Simulation summary

Cu2 Ga2 Y1 Zr1 [P-6m2, no. 187], (11-20) slab, 8.5 Å film by r2SCAN meta-GGA => avg. NN distance rNN 2.582 Å, distance between the top and bottom atomic planes of the slab 6.601 Å, minimum interatomic distance 2.438 Å